DFT results

When monoclinic Al$_{2}$SbBr in Cm (lattice parameters set to Ga$_{2}$SbBr values) is calculated with PBE+D3(BJ), the computed direct gap E$_{g}$,dir is 0.485 eV.
When Cd6S2Se3Te in P3m1 is calculated with r2SCAN meta-GGA, the computed direct gap E$_{g}$,dir is 0.340 eV.
When monoclinic InYN$_{2}$ in Pm is calculated with DFT-LDA, the computed direct gap E$_{g}$,dir is 1.091 eV.
When rhombohedral Nb$_{2}$LiAgO$_{6}$ in R3 is calculated with PBEsol0, the computed direct gap E$_{g}$,dir is 4.219 eV.